Computed values

LAK on r²SCAN geometries predicts that GaSb (space group F-43m) doped with 5.5×10²⁰ cm⁻³ Si occupying 3.12% of the Ga sublattice (periodic array of neutral dopants, at the undoped r2SCAN+rVV10 lattice, no spin-orbit coupling) (remark: not checked against measurements) has a number of free electrons per dopant of 1.
LAK on r²SCAN geometries predicts that tellurium-doped R3m InGaZnO4 with a dopant concentration of 1.4×10²¹ cm⁻³ (11.1% of the indium sites) (crystal with Ga and Zn in separate layers, periodic array of neutral dopants, at the undoped r2SCAN lattice, site symmetry m, no spin-orbit coupling) (remark: not checked against measurements; another form is close in energy, and other methods may prefer it; one dopant per cell can't show mixed charge states) has a number of free electrons per dopant of 1.
r2SCAN predicts that α-Ga2O3 (R-3c) with Sn on 6.25% of the Ga sites (2.6×10²¹ cm⁻³) (periodic array of neutral dopants, at the undoped r2SCAN lattice, no spin-orbit coupling) (remark: not checked against measurements) has a number of free electrons per dopant of 1.
TASK on r²SCAN geometries gives Zn2SnO4 (P4122) with 6.25% Sb substitution for Zn (1.5×10²¹ cm⁻³) (periodic array of neutral dopants, site beside 4 O, at the undoped r2SCAN lattice, site symmetry 2, no spin-orbit coupling) (remark: not checked against measurements; one dopant per cell can't show mixed charge states) a number of free electrons per dopant of 1.
r2SCAN predicts that MgZnO2 (Pmc21) with Ta on 6.25% of the Mg sites (1.3×10²¹ cm⁻³) (ordered alloy, periodic array of neutral dopants, at the undoped r2SCAN lattice, site symmetry 1, no spin-orbit coupling) (remark: not checked against measurements; another form is close in energy, and other methods may prefer it; one dopant per cell can't show mixed charge states) has a number of free electrons per dopant of 1.
LAK on r²SCAN geometries gives Cl-doped wurtzite CdS (P6₃mc) with Cl on 1.39% of the S sites (2.8×10²⁰ cm⁻³) (periodic array of neutral dopants, at the undoped r2SCAN+rVV10 lattice, no spin-orbit coupling) (remark: not checked against measurements) a number of free electrons per dopant of 1.